ωB97M-V//ωB97X-D3(BJ) run on formation of Cl⁺ and AlOCl by cleavage of the rearranged molecular ion AlOCl₂⁺ in the gas phase (remark: not checked against measurements) finished: ΔE_diss(0 K) = 6.08 eV
PBE0-D3(BJ) run on gaseous Pb(OiPr)4 finished: r(Pb-O) between the central atom and the ligand = 2.069 Å, central Pb atomic charge from intrinsic atomic orbitals = 1.55 e, net atomic charge of the central lead atom by Bader partitioning = 2.02 e
r2SCAN-D4/SMD//B3LYP-D4 run on the aqueous cleavage of the Si-N bond of Si(NH2)2F-NHSiH3 (a cluster model of silicon nitride) by HCl, 3 further explicit waters, etchant at 1 mol/L, its parts already together, associative path (remark: this method missed its lab check; probably overstates the barrier, as another protonated group would leave first; ωB97M-V's Si-N barriers are far below those from measured etch rates) finished: free energy of activation ΔG_act (25 °C, max. rise from reactants or any prior minimum, even off-path) = 115.7 kJ/mol, log10 of the per-bond transition state theory rate in s⁻¹ at 25 °C with 1 M preformed etchant complex = -7.5
PBEsol ΔSCF on r2SCAN+rVV10 geometries run on O-precovered Ru(0001) (0.25 ML, hcp sites, 2×2), Mo atom (bonded to O and 4 Cl, and to O of the surface) of intact adsorbed MoOCl4, surface coverage 0.99 nm⁻² (remark: its lab check passed, but had no case like this; its calibration, in a metal, may not carry over; at best metastable, as a reacted form is lower; less sure for a transition metal in a compound) finished: E_B(Mo 3d5/2) (E_F = 0, calibrated to one experimental line) = 229.49 eV
LAK on r2SCAN geometries run on InGaZnO₄ (amorphous), Ga atom (bonded to 4 O; 2.05 Å from the defect) at an O vacancy (charge +2; the missing O was bonded to 2 In, 1 Ga and 1 Zn; nearest metals Ga at 2.1 Å, In at 2.4 Å, Zn at 2.6 Å, In at 2.8 Å and Zn at 3.2 Å) (remark: such values missed their lab check; a learned potential made the glass; includes a lasting rearrangement of the glass) finished: NQCC C_Q for Ga-71 = 18.9 MHz
RPBE//rev-vdW-DF2 run on CH3CH2CH3 adsorbed on Al/Ir-terminated IrAl(110) (remark: the same calculation in rev-vdW-DF2 missed its lab check) finished: binding energy to the surface (negative if bound) = 0.21 eV, E_form using CH₄ gas and H₂ gas as references = 1.81 eV
HSE06 + Boltzmann transport with a constant mean free path run on Bi₂Pd₂Sr (P4/nmm), DFT-r2SCAN optimised crystal structure (remark: the same calculation in r2SCAN missed its lab check; without dispersion, so weakly bound layers or chains may lie too far apart; a component's sign depends on the scattering that is assumed; so anisotropic that a polycrystal's value can lie far from the mean) finished: ordinary Hall effect (OHE) coefficient in a weak a-axis magnetic field at 295 K (negative for electrons) = 3.65 ×10⁻¹⁰ m³/C, low-field ordinary R_H (295 K, H ∥ c) = 1.43 ×10⁻¹⁰ m³/C, ordinary R_H at 295 K (low-field limit, directional average, negative if electron-like) = 2.91 ×10⁻¹⁰ m³/C
harmonic transition-state theory on r2SCAN+rVV10//rev-vdW-DF2 run on splitting of chemisorbed SiF₂CH₃ into adsorbed SiFCH₃ and a fluorine adatom on Si-terminated WSi₂(112) with the tetragonal structure (remark: the same calculation in rev-vdW-DF2 missed its lab check on barriers; no saddle, as the path falls straight to the products) finished: decadic logarithm of the forward rate coefficient in s⁻¹ at 200 °C = 9.1, decadic logarithm of the forward rate coefficient in s⁻¹ at 300 °C = 9.7, decadic logarithm of the forward rate coefficient in s⁻¹ at 400 °C = 10.0, lg(k_rev/s⁻¹) at 300 °C, site-normalised, unit coverages = 7.6
LAK on r2SCAN geometries run on In₂O₃ (amorphous), O atom (bonded to 4 In at 2.14 to 2.25 Å), no defects, quench #3 (remark: such values missed their lab check; a learned potential made the glass) finished: ¹⁷O quadrupole coupling C_Q (eQV_zz/h) = 1.79 MHz
HISS run on β-Si3N4 (P63/m), C on Si's site next to interstitial H, net spin 1 μB at charge -2 and 0 μB at charge -3, in a metastable form at charge -2 (remark: one charge is never the lowest (negative U); such values missed their lab check) finished: reorganisation energy λ for q = -2, starting at the q = -3 equilibrium geometry = 2.52 eV, Huang–Rhys factor S for relaxation in charge state -2 from the geometry of charge state -3 = 58, effective vibrational energy ħΩ of the charge -2 state along the -2/-3 configuration coordinate = 41 meV, reorganisation energy λ for q = -3, starting at the q = -2 equilibrium geometry = 2.65 eV, Huang–Rhys factor S for relaxation in charge state -3 from the geometry of charge state -2 = 40, effective vibrational energy ħΩ of the charge -3 state along the -2/-3 configuration coordinate = 64 meV
RPBE//r2SCAN+rVV10 run on rearranged, initially bare β-Ga₂O₃(010) with 5.1 O/nm² each replaced by 2 F, removal of one surface atom as GaF3(g), surface area of 1.37 nm² per cell (remark: not checked against measurements; a rebuilt layer, which a real surface needn't reach; an upper bound) finished: ΔE_rem (minimum over sites found, any ligands supplied by the surface) = 1.98 eV
optB88-vdW//rev-vdW-DF2 run on SiI3OC(CH3)(CHC(CH3)(O)) adsorbed on Ru/Si-terminated CsCl-type RuSi(110) (remark: the same calculation in rev-vdW-DF2 missed its lab check on binding energies; a lower, chelated state may have been missed) finished: Gibbs free energy change on adsorption (harmonic) at 200 °C and 10 Pa = -0.14 eV, Gibbs free energy change on adsorption (harmonic) at 300 °C and 10 Pa = 0.19 eV, Gibbs free energy change on adsorption (harmonic) at 400 °C and 10 Pa = 0.53 eV